compound & symmetry & theory & remark & result \\
\hline
α-plumbous oxide & P4/nmm & rev-vdW-DF2 & - & elastic constant C11 64.86 GPa; elastic constant C12 64.85 GPa; elastic constant C13 15.38 GPa; elastic constant C33 19.03 GPa; elastic constant C44 16.71 GPa \\
Ru3Cu3Al2 & R-3m & MACE-MPA-0 (machine-learned potential) & - & elastic constant C11 268.4 GPa; elastic constant C12 171.8 GPa; elastic constant C13 103.7 GPa; elastic constant C33 326.1 GPa; elastic constant C44 22.78 GPa \\
Mg2LaPO2 & I4/mmm & SevenNet-l3i5 (machine-learned potential) & - & elastic constant C11 -477.6 GPa; elastic constant C12 763.0 GPa; elastic constant C13 30.59 GPa; elastic constant C33 125.6 GPa; elastic constant C44 18.17 GPa \\
La3Mg & Pm-3m & PET-MAD-S 1.6 (machine-learned potential) & - & elastic constant C11 11.90 GPa; elastic constant C12 33.06 GPa; elastic constant C44 8.79 GPa \\
TiSnPb2O6 & P4mm & SevenNet-l3i5 (machine-learned potential) & - & elastic constant C11 170.2 GPa; elastic constant C12 86.88 GPa; elastic constant C13 48.93 GPa; elastic constant C33 49.01 GPa; elastic constant C44 -10.09 GPa \\
Sn2Na & I4/mmm & PW91 & doubtful: the cell is unstable against strain in DFT & elastic constant C11 26.34 GPa; elastic constant C12 48.56 GPa; elastic constant C13 22.68 GPa; elastic constant C33 32.57 GPa; elastic constant C44 9.85 GPa \\
Na5PH2 & P4/mmm & PET-OMat-S+D3(BJ) (machine-learned potential) & - & elastic constant C11 42.30 GPa; elastic constant C12 5.92 GPa; elastic constant C13 2.63 GPa; elastic constant C33 10.38 GPa; elastic constant C44 -8.83 GPa \\
Y2LuO4Cl & P4/mmm & SevenNet-0 (machine-learned potential) & - & elastic constant C11 165.7 GPa; elastic constant C12 63.69 GPa; elastic constant C13 17.79 GPa; elastic constant C33 101.0 GPa; elastic constant C44 -21.37 GPa \\
Rb5PH2 & P4/mmm & PET-OMat-S+D3(BJ) (machine-learned potential) & - & elastic constant C11 24.76 GPa; elastic constant C12 3.48 GPa; elastic constant C13 0.21 GPa; elastic constant C33 5.95 GPa; elastic constant C44 -3.76 GPa \\
InGaY2N4 & R3m & PBEsol & doubtful: the cell is unstable against strain in DFT & elastic constant C11 218.1 GPa; elastic constant C12 219.3 GPa; elastic constant C13 95.14 GPa; elastic constant C33 334.9 GPa; elastic constant C44 73.72 GPa \\
PdFe & Pm-3m & PET-OMat-S (machine-learned potential) & not the ground state & elastic constant C11 80.65 GPa; elastic constant C12 191.7 GPa; elastic constant C44 77.25 GPa \\
TaSiGe2 & R3m & PET-MAD-S 1.6 (machine-learned potential) & - & elastic constant C11 80.48 GPa; elastic constant C12 45.01 GPa; elastic constant C13 73.22 GPa; elastic constant C33 152.0 GPa; elastic constant C44 -6.67 GPa \\
Ga4Cu4NiIr & P4mm & SevenNet-0 (machine-learned potential) & doubtful: it relaxed to a cell whose proportions differ from the given one's by over 8% & elastic constant C11 137.1 GPa; elastic constant C12 142.1 GPa; elastic constant C13 129.8 GPa; elastic constant C33 215.4 GPa; elastic constant C44 23.83 GPa \\
Sn3Zr3N8 & R3 & PET-OMAD-S (machine-learned potential) & - & elastic constant C11 137.3 GPa; elastic constant C12 67.67 GPa; elastic constant C13 61.93 GPa; elastic constant C33 155.8 GPa; elastic constant C44 19.89 GPa \\
wolfram & Fm-3m & LDA & doubtful: the cell is unstable against strain in DFT & elastic constant C11 94.46 GPa; elastic constant C12 429.2 GPa; elastic constant C44 -118.0 GPa \\
diindium monoxide & Pn-3m & LDA & doubtful & elastic constant C11 82.98 GPa; elastic constant C12 54.92 GPa \\